Computed values

adsorbed CH3CHOH on Ru(0001) with preadsorbed C2H5 at 4.9 per nm², supercell area of 1.02 nm² by rev-vdW-DF2 (remark: the layer has a lower arrangement that the search missed; the search may have missed a lower arrangement of the layer) -> shortest C–Ru bond length between adsorbate and surface 2.17 Å, shortest O–Ru bond length between adsorbate and surface 2.20 Å, longest C-H bond length in the adsorbate 1.11 Å, C-C bond length of the adsorbed species 1.52 Å, intramolecular C–O bond length of the adsorbed species 1.50 Å, intramolecular O–H bond length of the adsorbed species 0.98 Å